Computed values

At the r²SCAN+rVV10 level, Cs2ThBr4Cl2 (space group C2/m, monoclinic) shows a bromine 4p band centre (filled states only, valence band top at zero) of -0.96 eV, a per-atom electron population of the occupied Cl(3p) states of 5.5 and a chlorine 3p band centre (filled states only, valence band top at zero) of -1.52 eV. At the r²SCAN+rVV10 level, rubidium plutonium titanium selenide (Rb3Pu2TiSe6) (space group C2/m, monoclinic) shows a distance between the nearest titanium and selenium atoms of 2.69 Å, a distance between the nearest plutonium and selenium atoms of 2.92 Å and a distance between the nearest rubidium and selenium atoms of 3.35 Å. At the r²SCAN+rVV10 level, Fr2NbI2Br4 (space group I4/mmm, tetragonal) shows a formation energy of -1.42 eV per atom. According to r²SCAN+U, CaLaMnMoO6 (space group Pc, monoclinic) has a second-order elastic constant C46 of 0.5 GPa.